Calculated properties

With r²SCAN, we obtain for Mg₂SiO₄ (Cmc2₁) (+2.4% biaxial strain in the (001) plane, other dimensions held) a lowest optical phonon frequency at Γ (imaginary shown as negative) of 91.44 cm-1, a mean electronic dielectric constant ε_∞ of 3.118 and an orientationally averaged refractive index in the long-wavelength limit of 1.766. Experimentally, unstrained Mg2SiO4 (olivine) has a refractive index of 1.65 (at 589 nm, mean index). Calculations on L21 GdPd₂In (-1% biaxial strain in the (001) plane) with HSE06 yield a lowest optical phonon frequency at Γ (imaginary shown as negative) of 63.59 cm-1.